Computed values

r²SCAN run on AgRh4La2Sb3 in P-4m2, no. 115 finished: Fermi-level DOS including spin-orbit effects = 0.43 per eV per atom